Relaxed structures from a DFT study of these cases:
- N on As's site with added H near the interface of Al2O3 on As-terminated In0.5Ga0.5As(001)
- N on As's site near the interface of Al2O3 on As-terminated In0.5Ga0.5As(001)

They can include metastable forms and reference structures, such as a clean host or a free molecule. Learned potentials proposed many of the starting structures, and made any amorphous part.

A periodic cell (Al58As55Ga24H4In24NO81, charge -2), relaxed in r2SCAN:
247
Lattice="11.849 0 0 0 11.7451 0 -0.5169 -0.4714 31.2563" pbc="T T T"
As 0.951 0.729 0.221
As 7.963 2.039 0.244
As 4.096 4.694 0.173
As 8.103 7.678 0.245
As 10.608 4.765 0.388
H 5.22 5.695 0.394
As 0.634 6.455 0.503
As 3.478 9.336 0.623
As 9.591 9.656 0.641
In 11.783 2.718 1.587
In 5.715 2.904 1.636
In 5.792 8.679 1.568
Ga 2.653 11.441 1.62
Ga 8.552 -0.027 1.732
Ga 8.973 5.876 1.85
Ga 2.603 5.693 1.894
In 11.674 8.575 1.89
As 4.109 1.279 3.023
As 10.083 1.345 3.144
As 7.36 4.361 3.124
As 4.173 7.157 3.192
As 7.264 10.14 3.211
As 1.41 4.088 3.307
As 1.386 10.097 3.314
As 10.112 7.231 3.51
Ga 8.682 2.788 4.605
Ga 2.839 2.692 4.696
In 5.7 5.682 4.714
Ga 2.8 8.605 4.698
In 5.658 11.624 4.652
In 11.586 11.58 4.707
In 11.698 5.604 4.798
Ga 8.636 8.701 4.787
As 7.316 1.311 6.112
As 1.417 1.263 6.161
As 4.149 4.171 6.197
As 10.013 4.183 6.191
As 1.436 7.147 6.189
As 7.269 7.191 6.198
As 4.124 10.118 6.164
As 10.025 10.131 6.233
In 11.668 2.741 7.648
Ga 8.657 5.699 7.637
In 5.759 2.735 7.677
Ga 2.761 5.664 7.652
In 11.645 8.605 7.663
In 5.709 8.681 7.693
Ga 2.759 11.549 7.656
Ga 8.654 11.599 7.659
As 4.137 1.267 9.128
As 10.05 1.287 9.116
As 1.378 4.238 9.141
As 7.311 4.251 9.144
As 4.111 7.145 9.105
As 10.018 7.14 9.123
As 1.397 10.086 9.128
As 7.32 10.136 9.172
Ga 2.788 2.767 10.576
Ga 8.71 2.775 10.579
In 11.555 5.649 10.641
In 5.672 5.703 10.627
Ga 2.744 8.581 10.588
Ga 8.669 8.603 10.639
In 11.643 11.556 10.601
In 5.743 -0.131 10.674
As 1.388 1.343 12.019
As 4.165 10.021 12.025
As 7.341 1.419 12.108
As 4.126 4.199 12.125
As 1.339 7.122 12.053
As 7.285 7.098 12.128
As 10.053 10.095 12.074
As 9.984 4.168 12.162
Ga 2.813 -0.162 13.354
Ga 8.773 -0.051 13.489
Ga 2.665 5.633 13.527
In -0.178 2.741 13.624
In 5.734 8.606 13.623
In 11.609 8.581 13.559
In 5.93 3.02 13.704
Ga 8.409 5.453 13.685
As 4.221 1.27 14.804
As 1.426 10.203 14.843
As 9.886 7.024 14.91
As 7.426 10.234 14.897
N 7.292 4.352 14.966
As 4.042 7.038 14.972
As 10.059 1.338 15.123
As 1.375 4.209 15.181
Ga 8.455 3.169 16.088
In 5.793 5.526 16.311
Ga 8.782 8.732 16.334
Ga 2.874 8.81 16.301
In 5.678 -0.217 16.404
Ga 2.808 2.478 16.426
In 11.503 5.758 16.54
In -0.125 -0.234 16.596
As 6.628 7.885 17.485
As 0.751 7.962 17.52
H 8.522 0.61 17.566
As 7.309 1.518 17.654
As 2.097 0.56 17.791
As 4.585 3.485 17.774
As 10.64 9.449 17.927
As 4.724 9.544 17.867
As 9.96 4.53 18.295
H 1.05 7.655 18.976
Al 3.022 4.01 19.409
O 9.607 -0.184 19.695
O 1.422 4.711 19.745
Al -0.172 3.812 19.856
O 6.919 5.918 19.851
Al 6.943 7.859 19.889
O 0.004 2.014 19.956
Al 8.687 5.751 19.984
Al 1.574 1.101 20.071
Al 7.479 1.792 20.087
O 6.958 9.636 20.158
O 4.515 0.4 20.297
O 8.782 7.533 20.412
Al 10.403 1.104 20.463
O 9.129 2.371 20.518
Al 8.341 10.709 20.462
O 3.839 5.204 20.551
Al 5.625 10.854 20.55
Al 4.526 2.037 20.661
O 2.739 2.551 20.657
O 6.143 2.843 20.681
O 7.128 0.212 20.855
Al 5.5 5.773 20.869
Al 2.145 5.88 21.029
O 5.471 7.542 21.075
O 1.147 -0.068 21.285
O 2.644 7.561 21.393
O 11.17 3.873 21.609
O 8.772 4.997 21.624
O 0.399 6.423 21.594
Al 9.85 8.299 21.653
O -0.295 8.934 21.83
O 9.142 9.936 21.849
Al 9.341 3.351 22.014
Al 4.163 8.353 21.981
O 4.749 10.072 21.977
O 10.503 0.784 22.253
Al 6.198 3.353 22.436
O 6.254 5.159 22.409
Al 1.09 7.892 22.371
Al 0.661 10.442 22.357
O 4.442 2.692 22.453
O 2.008 4.8 22.489
Al 0.205 5.02 22.621
O 7.813 2.594 22.662
Al 2.729 3.213 22.653
Al 7.94 5.936 22.918
O 9.305 7.209 22.985
O 1.94 9.437 23.021
Al 9.749 10.931 23.175
Al 11.433 1.895 23.299
O 1.264 2.456 23.272
Al 4.807 11.014 23.539
O 5.902 0.775 23.732
O 10.109 3.025 23.68
O 4.117 7.752 23.693
O 11.413 10.769 23.798
O 8.482 0.069 24
Al 7.474 1.523 24.017
O 3.542 0.546 24.088
O 1.248 7.333 24.07
O 7.104 7.106 24.209
O 6.121 3.174 24.299
O -0.397 5.203 24.306
O 6.146 10.041 24.34
Al 4.642 1.976 24.405
O 8.322 4.894 24.392
Al 2.597 8.6 24.54
O 9.07 9.479 24.51
O 3.241 3.32 24.586
Al 8.822 7.76 24.613
Al 5.407 7.211 24.758
O 3.781 10.001 24.82
Al 9.968 4.321 24.896
Al 7.728 10.481 24.932
O -0.003 1.429 24.975
Al 6.686 4.643 25.096
Al 1.553 2.421 25.169
O 5.128 5.508 25.248
Al 0.832 6.113 25.297
Al -0.118 -0.25 25.375
Al 3.032 -0.267 25.643
O 7.896 1.683 25.815
Al 3.611 4.636 25.778
O 2.49 5.926 25.914
O 1.366 10.765 25.911
O 9.577 7.006 25.952
Al 5.331 9.877 25.96
O 4.947 1.989 26.244
O 0.995 3.708 26.209
O 2.469 1.328 26.259
O 5.335 8.12 26.288
O 2.256 8.465 26.301
O 9.868 3.478 26.445
O 10.34 0.074 26.468
Al 9.53 1.691 26.595
O 7.122 10.274 26.57
O 6.818 4.106 26.744
Al 6.554 2.343 26.776
O 0.312 6.741 26.875
O 4.423 11.132 26.857
Al 10.603 7.57 27.233
O 11.159 9.272 27.254
Al 1.155 9.581 27.323
O 3.513 3.879 27.427
Al 3.508 2.058 27.517
Al 2.156 7.003 27.456
Al 1.117 3.68 27.949
Al 5.216 7.64 28.022
Al 10.641 10.848 27.977
O 3.844 6.549 28.222
Al 7.703 10.035 28.237
Al 9.702 3.722 28.311
Al 6.761 4.865 28.335
O 9.384 1.947 28.365
O 6.9 2.051 28.445
O 6.599 6.601 28.384
O 8.412 8.479 28.365
O 0.484 11.154 28.355
O 1.859 2.151 28.596
O 1.785 8.467 28.641
Al 4.759 11.238 28.625
O 11.368 4.119 28.667
O 8.473 4.934 28.736
O 1.686 5.325 28.669
O 9.059 11.132 28.697
O 10.36 6.771 28.821
O 4.713 9.176 28.762
O 4.462 1.358 28.88
Al 3.627 4.915 28.958
O 6.554 11.187 28.983
Al 8.447 6.87 29.085
Al 8.003 0.821 29.21
O 5.421 4.128 29.199
O 2.989 11.053 29.172
Al 1.566 0.479 29.344
Al -0.072 5.743 29.35
Al 3.073 9.289 29.577
Al 5.657 2.385 29.722
H 9.53 9.393 30.476

A periodic cell (Al58As55Ga24H4In24NO81, charge -1, net moment 1 μB), relaxed in r2SCAN:
247
Lattice="11.849 0 0 0 11.7451 0 -0.5169 -0.4714 31.2563" pbc="T T T"
As 0.943 0.734 0.221
As 7.936 2.062 0.238
As 4.124 4.694 0.193
As 8.109 7.715 0.256
As 10.628 4.797 0.403
H 5.231 5.715 0.402
As 0.649 6.473 0.503
As 3.466 9.339 0.627
As 9.591 9.68 0.65
In 11.792 2.731 1.584
In 5.78 8.697 1.576
Ga 2.644 11.448 1.618
In 5.713 2.923 1.691
Ga 8.52 -0.015 1.754
Ga 2.611 5.69 1.906
Ga 8.99 5.908 1.866
In 11.678 8.585 1.902
As 4.099 1.284 3.033
As 10.076 1.359 3.132
As 7.372 4.392 3.14
As 4.169 7.165 3.198
As 7.248 10.152 3.225
As 1.408 4.095 3.314
As 1.384 10.111 3.321
As 10.119 7.254 3.528
Ga 8.682 2.799 4.609
Ga 2.836 2.702 4.704
In 5.695 5.698 4.727
Ga 2.795 8.614 4.703
In 5.649 11.64 4.667
In 11.575 11.592 4.705
In 11.704 5.616 4.805
Ga 8.636 8.721 4.796
As 7.316 1.326 6.117
As 1.409 1.274 6.16
As 4.146 4.18 6.203
As 10.015 4.194 6.191
As 1.436 7.159 6.198
As 7.268 7.208 6.201
As 4.119 10.125 6.169
As 10.023 10.147 6.238
Ga 8.653 5.712 7.635
In 5.757 2.747 7.681
In 11.668 2.752 7.653
Ga 2.76 5.673 7.656
In 11.644 8.619 7.665
In 5.707 8.692 7.701
Ga 2.751 11.558 7.655
Ga 8.654 11.612 7.663
As 4.133 1.276 9.125
As 10.048 1.299 9.117
As 1.376 4.249 9.148
As 7.311 4.264 9.139
As 4.11 7.153 9.106
As 10.018 7.152 9.122
As 1.394 10.098 9.128
As 7.32 10.147 9.176
Ga 2.784 2.771 10.578
Ga 8.711 2.791 10.575
In 5.676 5.715 10.624
In 11.551 5.662 10.646
Ga 2.743 8.591 10.585
Ga 8.668 8.611 10.641
In 11.643 11.569 10.599
In 5.739 -0.122 10.674
As 1.383 1.351 12.021
As 1.339 7.135 12.047
As 4.164 10.029 12.019
As 7.343 1.43 12.098
As 4.132 4.207 12.118
As 7.286 7.105 12.129
As 10.054 10.106 12.07
As 9.976 4.181 12.163
Ga 2.812 -0.158 13.347
Ga 8.767 -0.042 13.487
Ga 2.663 5.64 13.517
In -0.181 2.758 13.619
In 5.739 8.622 13.616
In 11.605 8.586 13.556
In 5.925 3.011 13.7
Ga 8.408 5.462 13.693
As 4.216 1.272 14.799
As 1.426 10.21 14.837
As 4.048 7.045 14.949
As 9.884 7.028 14.914
As 7.425 10.245 14.896
N 7.281 4.354 14.967
As 10.053 1.356 15.118
As 1.371 4.223 15.167
Ga 8.43 3.157 16.094
In 5.779 5.54 16.316
Ga 8.786 8.743 16.329
Ga 2.873 8.806 16.289
In 5.665 -0.218 16.401
Ga 2.807 2.501 16.406
In 11.506 5.764 16.54
In -0.121 -0.219 16.597
As 6.637 7.882 17.474
As 0.756 7.968 17.512
H 8.515 0.612 17.563
As 7.299 1.517 17.655
As 4.588 3.507 17.738
As 2.106 0.577 17.774
As 4.718 9.532 17.852
As 10.646 9.46 17.92
As 9.958 4.525 18.278
H 1.062 7.67 18.967
Al 3.031 4 19.402
O 9.604 -0.188 19.684
O 1.426 4.7 19.737
Al -0.169 3.802 19.847
O 6.916 5.912 19.841
O 0.005 2.005 19.948
Al 6.942 7.853 19.885
Al 8.683 5.745 19.976
Al 1.577 1.096 20.062
Al 7.473 1.79 20.093
O 6.957 9.632 20.145
O 4.515 0.382 20.29
O 8.783 7.526 20.404
Al 10.401 1.098 20.456
O 9.127 2.367 20.508
O 3.841 5.194 20.545
Al 8.342 10.702 20.456
O 2.754 2.541 20.637
Al 5.63 10.844 20.559
Al 4.518 2.006 20.704
O 6.124 2.829 20.684
O 7.129 0.206 20.853
Al 5.5 5.768 20.865
Al 2.146 5.87 21.024
O 5.473 7.537 21.07
O 1.155 -0.076 21.275
O 2.647 7.55 21.391
O 11.168 3.872 21.597
O 8.769 4.991 21.615
O 0.4 6.417 21.589
Al 9.852 8.29 21.648
O -0.293 8.927 21.827
O 9.142 9.927 21.841
Al 9.343 3.347 22.006
Al 4.164 8.344 21.983
O 4.754 10.063 21.98
O 10.504 0.777 22.244
Al 0.667 10.435 22.35
Al 6.196 3.349 22.438
O 6.253 5.153 22.405
Al 1.092 7.883 22.369
O 4.434 2.678 22.468
O 2.006 4.793 22.487
Al 0.203 5.014 22.616
O 7.811 2.587 22.651
Al 2.728 3.216 22.682
Al 7.941 5.929 22.913
O 9.304 7.201 22.98
O 1.944 9.429 23.018
Al 9.751 10.918 23.169
Al 11.431 1.882 23.299
O 1.263 2.445 23.277
Al 4.81 11.002 23.544
O 5.905 0.768 23.727
O 10.11 3.018 23.671
O 4.118 7.744 23.694
O 11.417 10.765 23.791
O 8.485 0.058 23.994
Al 7.48 1.512 24.007
O 3.546 0.535 24.092
O 1.248 7.326 24.071
O 7.105 7.094 24.212
O 6.123 3.169 24.3
O -0.392 5.194 24.305
O 6.149 10.032 24.345
Al 4.645 1.965 24.407
O 8.325 4.885 24.385
Al 2.598 8.592 24.539
O 9.074 9.469 24.506
O 3.237 3.315 24.591
Al 8.825 7.75 24.611
Al 5.408 7.206 24.762
O 3.783 9.991 24.825
Al 9.97 4.313 24.888
Al 7.732 10.473 24.933
O -0.013 1.422 24.979
Al 6.688 4.642 25.092
Al 1.546 2.41 25.177
O 5.128 5.502 25.25
Al 0.832 6.108 25.299
Al -0.119 -0.261 25.372
Al 3.033 -0.278 25.646
O 7.904 1.679 25.804
Al 3.614 4.629 25.783
O 2.489 5.916 25.92
O 1.365 10.755 25.912
O 9.581 6.997 25.951
Al 5.334 9.869 25.964
O 4.949 1.98 26.242
O 0.993 3.696 26.22
O 2.467 1.317 26.261
O 5.339 8.111 26.296
O 2.256 8.455 26.302
O 9.87 3.473 26.439
O 10.339 0.06 26.468
Al 9.536 1.683 26.588
O 7.128 10.27 26.572
O 6.822 4.104 26.742
Al 6.559 2.34 26.758
O 0.314 6.727 26.885
O 4.423 11.121 26.862
Al 10.605 7.561 27.234
O 11.161 9.262 27.256
Al 1.155 9.57 27.323
O 3.523 3.869 27.43
Al 3.511 2.048 27.515
Al 2.16 6.996 27.456
Al 1.113 3.667 27.958
Al 5.218 7.632 28.029
Al 10.643 10.839 27.976
O 3.846 6.538 28.231
Al 7.705 10.029 28.238
Al 9.702 3.717 28.295
Al 6.764 4.856 28.336
O 9.387 1.942 28.36
O 6.905 2.039 28.426
O 6.6 6.592 28.404
O 8.413 8.474 28.369
O 0.484 11.143 28.36
O 1.862 2.142 28.602
O 1.788 8.458 28.644
Al 4.761 11.227 28.628
O 11.364 4.111 28.673
O 8.473 4.924 28.746
O 1.692 5.304 28.684
O 9.063 11.126 28.703
O 10.359 6.764 28.825
O 4.714 9.167 28.771
O 4.463 1.349 28.881
Al 3.627 4.901 28.96
O 6.557 11.182 28.989
Al 8.449 6.866 29.088
Al 8.007 0.816 29.199
O 5.428 4.113 29.206
O 2.99 11.047 29.179
Al 1.567 0.47 29.343
Al -0.072 5.736 29.347
Al 3.072 9.282 29.578
Al 5.67 2.367 29.701
H 9.509 9.421 30.48

A periodic cell (Al58As55Ga24H4In24NO81), relaxed in r2SCAN:
247
Lattice="11.849 0 0 0 11.7451 0 -0.5169 -0.4714 31.2563" pbc="T T T"
As 0.939 0.733 0.227
As 7.935 2.064 0.241
As 4.134 4.702 0.207
As 8.112 7.727 0.265
As 10.635 4.814 0.415
H 5.24 5.727 0.408
As 0.657 6.484 0.511
As 3.463 9.34 0.632
As 9.594 9.689 0.657
In 11.797 2.738 1.584
In 5.78 8.708 1.578
Ga 2.644 11.45 1.621
In 5.717 2.932 1.707
Ga 8.514 -0.008 1.765
Ga 2.617 5.697 1.916
Ga 8.997 5.923 1.88
In 11.682 8.593 1.912
As 4.1 1.29 3.039
As 10.077 1.369 3.137
As 7.38 4.401 3.153
As 4.172 7.176 3.208
As 7.245 10.159 3.234
As 1.411 4.101 3.32
As 1.388 10.119 3.332
As 10.125 7.267 3.542
Ga 8.686 2.807 4.62
Ga 2.839 2.71 4.706
In 5.698 5.707 4.733
Ga 2.798 8.621 4.713
In 11.577 11.602 4.707
In 5.65 11.65 4.673
In 11.71 5.624 4.808
Ga 8.64 8.733 4.801
As 7.32 1.331 6.13
As 1.412 1.282 6.165
As 4.148 4.189 6.209
As 10.023 4.207 6.204
As 1.44 7.163 6.21
As 7.272 7.218 6.207
As 4.123 10.134 6.181
As 10.026 10.158 6.246
Ga 8.658 5.728 7.64
In 5.76 2.758 7.682
In 11.678 2.761 7.659
Ga 2.767 5.678 7.663
In 11.649 8.631 7.665
In 5.712 8.698 7.706
Ga 2.752 11.568 7.658
Ga 8.66 11.62 7.67
As 4.136 1.288 9.132
As 10.053 1.311 9.121
As 7.317 4.275 9.139
As 4.117 7.159 9.112
As 10.022 7.172 9.135
As 1.398 10.107 9.133
As 1.388 4.254 9.167
As 7.327 10.149 9.191
Ga 2.795 2.773 10.595
Ga 8.719 2.808 10.567
In 5.69 5.727 10.623
In 11.558 5.677 10.647
Ga 2.748 8.599 10.58
In 11.648 11.581 10.593
In 5.738 -0.118 10.671
Ga 8.674 8.622 10.661
As 1.383 1.356 12.032
As 1.349 7.144 12.049
As 4.167 10.034 12.019
As 7.352 1.441 12.087
As 4.16 4.22 12.135
As 10.062 10.132 12.085
As 9.976 4.195 12.166
As 7.297 7.098 12.151
Ga 2.813 -0.159 13.341
Ga 8.755 -0.02 13.492
Ga 2.675 5.651 13.513
In -0.173 2.789 13.61
In 5.75 8.635 13.607
In 11.611 8.592 13.55
In 5.939 2.987 13.707
Ga 8.431 5.459 13.721
As 4.214 1.273 14.794
As 1.425 10.217 14.839
As 9.893 7.04 14.925
As 4.067 7.052 14.936
As 7.428 10.258 14.899
N 7.315 4.333 15.009
As 10.048 1.406 15.123
As 1.379 4.242 15.16
Ga 8.393 3.096 16.125
In 5.773 5.555 16.348
Ga 2.875 8.804 16.283
Ga 8.796 8.76 16.327
In 5.646 -0.228 16.39
Ga 2.811 2.524 16.386
In 11.523 5.779 16.537
In -0.115 -0.2 16.613
As 6.653 7.888 17.465
As 0.764 7.979 17.517
H 8.503 0.599 17.574
As 7.282 1.5 17.672
As 4.6 3.523 17.704
As 2.119 0.592 17.756
As 4.715 9.522 17.844
As 10.652 9.477 17.922
As 9.941 4.516 18.229
H 1.071 7.691 18.973
Al 3.034 3.988 19.388
O 9.6 -0.194 19.674
O 1.42 4.688 19.712
Al -0.171 3.784 19.821
O 6.899 5.906 19.822
O 0.001 1.993 19.928
Al 6.938 7.848 19.882
Al 1.58 1.091 20.048
Al 8.661 5.734 19.961
Al 7.464 1.788 20.121
O 6.955 9.628 20.136
O 4.521 0.364 20.283
O 8.782 7.512 20.388
Al 10.4 1.088 20.453
O 9.126 2.363 20.495
O 3.834 5.188 20.526
Al 8.345 10.693 20.454
O 2.768 2.524 20.578
Al 5.636 10.835 20.578
Al 4.5 1.974 20.745
O 6.096 2.813 20.688
O 7.133 0.197 20.859
Al 5.488 5.765 20.858
Al 2.139 5.862 21.007
O 5.469 7.534 21.062
O 1.158 -0.081 21.261
O 2.647 7.54 21.383
O 11.156 3.885 21.562
O 8.755 4.985 21.597
O 0.396 6.415 21.571
Al 9.854 8.276 21.638
O -0.293 8.921 21.818
O 9.142 9.912 21.832
Al 9.341 3.345 21.994
Al 4.159 8.337 21.985
O 4.758 10.054 21.987
O 10.504 0.769 22.236
Al 0.67 10.432 22.341
Al 6.185 3.347 22.44
O 6.244 5.148 22.393
Al 1.093 7.878 22.36
O 4.41 2.674 22.478
O 1.997 4.792 22.474
O 7.804 2.58 22.634
Al 0.191 5.013 22.6
Al 2.726 3.238 22.751
Al 7.934 5.923 22.907
O 9.301 7.191 22.97
O 1.948 9.423 23.007
Al 9.747 10.892 23.173
Al 11.425 1.865 23.304
O 1.254 2.444 23.289
Al 4.808 10.994 23.553
O 5.901 0.767 23.713
O 10.114 3.02 23.652
O 4.117 7.736 23.693
O 11.419 10.759 23.784
O 8.485 0.05 23.986
Al 7.48 1.505 23.997
O 3.546 0.529 24.099
O 1.245 7.322 24.062
O 7.103 7.088 24.204
O 6.118 3.166 24.295
O -0.393 5.189 24.294
Al 4.646 1.954 24.417
O 8.321 4.875 24.375
O 6.15 10.033 24.352
Al 2.595 8.587 24.538
O 9.073 9.464 24.495
O 3.233 3.317 24.605
Al 8.825 7.743 24.604
Al 5.408 7.2 24.763
O 3.782 9.982 24.827
Al 9.969 4.309 24.881
Al 7.735 10.47 24.938
O -0.027 1.41 24.985
Al 6.689 4.635 25.096
Al 1.527 2.397 25.198
O 5.128 5.496 25.253
Al 0.826 6.109 25.294
Al -0.126 -0.278 25.373
Al 3.03 -0.288 25.652
O 7.902 1.672 25.795
Al 3.615 4.63 25.798
O 2.481 5.907 25.919
O 9.58 6.991 25.944
O 1.362 10.748 25.913
Al 5.336 9.861 25.97
O 4.949 1.974 26.245
O 0.98 3.683 26.234
O 2.466 1.31 26.267
O 5.341 8.103 26.298
O 2.251 8.446 26.3
O 9.867 3.465 26.43
O 10.329 0.044 26.466
Al 9.535 1.672 26.583
O 7.132 10.263 26.577
O 6.822 4.095 26.744
Al 6.562 2.331 26.759
O 0.309 6.72 26.882
O 4.423 11.114 26.865
Al 10.6 7.553 27.234
O 11.158 9.254 27.255
Al 1.151 9.562 27.324
O 3.523 3.862 27.437
Al 3.507 2.041 27.523
Al 2.154 6.989 27.456
Al 1.104 3.658 27.97
Al 5.216 7.623 28.032
Al 10.639 10.829 27.978
O 3.843 6.528 28.23
Al 7.705 10.02 28.244
Al 9.697 3.711 28.285
Al 6.762 4.848 28.341
O 9.385 1.935 28.354
O 6.906 2.029 28.426
O 6.598 6.585 28.414
O 8.416 8.465 28.37
O 0.481 11.136 28.362
O 1.861 2.134 28.609
O 1.786 8.45 28.643
Al 4.759 11.218 28.632
O 11.355 4.103 28.682
O 1.687 5.294 28.693
O 9.062 11.117 28.711
O 8.472 4.915 28.751
O 10.357 6.756 28.826
O 4.711 9.159 28.774
O 4.462 1.34 28.884
Al 3.623 4.894 28.967
O 6.557 11.173 28.993
Al 8.449 6.859 29.093
Al 8.007 0.807 29.199
O 5.428 4.101 29.212
O 2.987 11.04 29.182
Al 1.563 0.461 29.346
Al -0.079 5.727 29.357
Al 3.068 9.275 29.579
Al 5.672 2.356 29.699
H 9.507 9.429 30.487

A periodic cell (Al58As55Ga24H4In24NO81, charge +1, net moment 1 μB), relaxed in r2SCAN:
247
Lattice="11.849 0 0 0 11.7451 0 -0.5169 -0.4714 31.2563" pbc="T T T"
As 0.935 0.736 0.237
As 7.925 2.056 0.223
As 4.123 4.689 0.192
As 8.144 7.702 0.273
As 10.637 4.828 0.406
H 5.211 5.736 0.382
As 0.654 6.499 0.466
As 9.59 9.692 0.643
As 3.98 9.911 0.645
In 11.792 2.763 1.582
In 5.741 2.97 1.685
In 5.963 8.616 1.71
Ga 8.523 0.007 1.754
Ga 2.616 11.65 1.757
Ga 2.583 5.671 1.87
Ga 9.028 5.927 1.902
In 11.67 8.597 1.89
As 4.147 1.38 3.105
As 10.079 1.392 3.125
As 7.394 4.426 3.144
As 4.113 7.216 3.136
As 1.406 4.119 3.326
As 1.408 10.116 3.295
As 7.312 10.2 3.296
As 10.148 7.29 3.553
Ga 8.699 2.831 4.629
Ga 2.853 2.775 4.744
In 5.716 5.768 4.692
Ga 2.81 8.663 4.726
In 11.6 11.634 4.686
In 5.67 11.672 4.709
In 11.725 5.65 4.826
Ga 8.693 8.767 4.843
As 7.341 1.364 6.139
As 1.43 1.309 6.158
As 10.035 4.228 6.207
As 4.174 4.266 6.2
As 1.461 7.194 6.21
As 7.284 7.253 6.199
As 4.137 10.156 6.19
As 10.079 10.197 6.26
Ga 8.665 5.749 7.643
Ga 8.687 -0.095 7.681
In 5.776 2.806 7.679
In 11.693 2.781 7.667
Ga 2.787 5.722 7.681
In 5.731 8.722 7.722
In 11.679 8.66 7.688
Ga 2.763 11.599 7.668
As 4.153 1.325 9.12
As 10.072 1.338 9.131
As 7.332 4.305 9.146
As 4.136 7.19 9.126
As 10.034 7.196 9.128
As 1.421 10.138 9.146
As 1.403 4.282 9.161
As 7.349 10.178 9.189
In 11.661 -0.141 10.608
Ga 2.81 2.801 10.599
Ga 8.732 2.832 10.578
In 11.568 5.701 10.649
In 5.703 5.751 10.639
Ga 2.767 8.628 10.597
In 5.754 -0.085 10.669
Ga 8.691 8.644 10.667
As 1.398 1.382 12.033
As 1.361 7.168 12.048
As 4.189 10.062 12.021
As 7.366 1.465 12.092
As 4.174 4.238 12.14
As 10.075 10.152 12.091
As 9.99 4.219 12.169
As 7.316 7.121 12.154
Ga 2.826 -0.137 13.343
Ga 8.766 -0.001 13.502
Ga 2.685 5.67 13.514
In -0.163 2.806 13.615
In 11.622 8.61 13.56
In 5.767 8.655 13.614
In 5.954 3.006 13.721
Ga 8.444 5.479 13.733
As 4.223 1.291 14.797
As 1.441 10.236 14.84
As 4.08 7.068 14.934
As 9.906 7.058 14.934
As 7.441 10.273 14.906
N 7.328 4.35 15.015
As 10.059 1.425 15.128
As 1.389 4.261 15.158
Ga 8.413 3.122 16.147
Ga 2.884 8.814 16.284
Ga 8.809 8.778 16.339
In 5.651 -0.215 16.391
Ga 2.815 2.542 16.384
In 5.781 5.568 16.355
In 11.532 5.789 16.544
In -0.105 -0.185 16.615
As 6.662 7.896 17.467
As 0.778 7.986 17.516
H 8.504 0.604 17.566
As 7.286 1.507 17.662
As 4.599 3.528 17.709
As 2.132 0.608 17.756
As 4.724 9.533 17.845
As 10.671 9.49 17.931
As 9.935 4.508 18.212
H 1.099 7.709 18.971
Al 3.017 3.97 19.389
O 9.57 -0.224 19.668
O 1.401 4.662 19.712
Al -0.187 3.751 19.811
O 6.879 5.886 19.817
O -0.015 1.959 19.925
Al 6.92 7.825 19.886
Al 8.642 5.712 19.951
Al 1.568 1.065 20.053
Al 7.447 1.766 20.111
O 6.932 9.599 20.149
O 4.485 0.341 20.284
Al 10.379 1.055 20.443
O 8.768 7.486 20.383
O 9.111 2.336 20.484
O 3.813 5.164 20.534
Al 8.316 10.669 20.458
O 2.748 2.513 20.616
Al 5.602 10.806 20.561
Al 4.489 1.95 20.743
O 6.08 2.793 20.681
O 7.1 0.175 20.843
Al 5.47 5.74 20.857
Al 2.117 5.839 21.012
O 5.449 7.507 21.066
O 1.151 -0.113 21.26
O 2.623 7.514 21.396
O 11.136 3.858 21.549
O 8.738 4.957 21.585
O 0.375 6.39 21.58
Al 9.84 8.25 21.634
O -0.309 8.895 21.826
O 9.125 9.884 21.83
Al 9.325 3.317 21.979
Al 4.138 8.308 21.988
O 4.729 10.027 21.982
O 10.487 0.732 22.226
Al 0.659 10.402 22.341
Al 6.173 3.321 22.434
O 6.23 5.121 22.392
Al 1.071 7.847 22.38
O 4.405 2.638 22.481
O 1.972 4.756 22.472
O 7.788 2.55 22.623
Al 0.169 4.98 22.593
Al 2.701 3.19 22.696
Al 7.921 5.895 22.895
O 9.285 7.162 22.964
O 1.925 9.391 23.028
Al 9.737 10.864 23.165
Al 11.408 1.827 23.294
O 1.238 2.401 23.273
Al 4.788 10.962 23.545
O 10.098 2.984 23.637
O 5.885 0.731 23.713
O 4.097 7.708 23.7
O 11.409 10.74 23.784
O 8.469 0.017 23.976
Al 7.466 1.471 23.982
O 3.527 0.494 24.095
O 1.226 7.288 24.087
O 7.089 7.054 24.205
O 6.107 3.135 24.293
O 11.437 5.155 24.29
O 6.128 9.995 24.344
Al 4.626 1.926 24.397
O 8.309 4.846 24.363
O 9.058 9.433 24.496
O 3.212 3.284 24.589
Al 8.809 7.713 24.596
Al 2.575 8.552 24.554
Al 5.394 7.173 24.757
O 3.761 9.95 24.836
Al 9.952 4.272 24.861
Al 7.715 10.438 24.925
O -0.049 1.395 24.988
Al 6.676 4.613 25.079
Al 1.518 2.38 25.174
O 5.115 5.468 25.247
Al 0.816 6.047 25.301
Al -0.135 -0.297 25.368
Al 3.011 -0.316 25.647
O 7.895 1.642 25.78
Al 3.603 4.597 25.775
O 2.48 5.885 25.924
O 9.561 6.965 25.943
O 1.342 10.722 25.933
Al 5.317 9.835 25.962
O 4.931 1.942 26.233
O 0.974 3.678 26.211
O 2.442 1.286 26.256
O 5.33 8.075 26.297
O 2.235 8.422 26.334
O 9.857 3.435 26.414
O 10.318 0.011 26.462
Al 9.529 1.641 26.561
O 7.11 10.246 26.569
Al 6.549 2.305 26.728
O 6.813 4.069 26.729
O 0.3 6.671 26.899
O 4.404 11.085 26.867
Al 10.593 7.521 27.217
O 11.147 9.218 27.266
Al 1.133 9.535 27.341
O 3.511 3.832 27.422
Al 3.496 2.013 27.499
Al 2.149 6.947 27.458
Al 1.093 3.632 27.95
Al 5.212 7.587 28.022
Al 10.616 10.797 27.969
O 3.834 6.501 28.241
Al 7.678 10.004 28.235
O 9.372 1.909 28.337
Al 9.685 3.684 28.256
Al 6.751 4.807 28.327
O 6.888 2.001 28.4
O 6.589 6.545 28.412
O 8.37 8.447 28.383
O 0.451 11.102 28.387
O 1.84 2.108 28.595
Al 4.745 11.207 28.624
O 11.341 4.081 28.661
O 8.46 4.88 28.744
O 1.682 5.262 28.683
O 1.767 8.408 28.689
O 9.042 11.094 28.705
O 10.326 6.735 28.81
O 4.696 9.114 28.779
O 4.436 1.315 28.88
Al 3.615 4.857 28.948
O 6.534 11.155 28.993
Al 8.427 6.828 29.057
Al 7.999 0.793 29.174
O 5.413 4.069 29.203
O 2.961 11.007 29.167
Al 1.544 0.445 29.334
Al -0.092 5.713 29.306
Al 3.063 9.247 29.549
Al 5.66 2.325 29.673
H 9.484 9.414 30.465
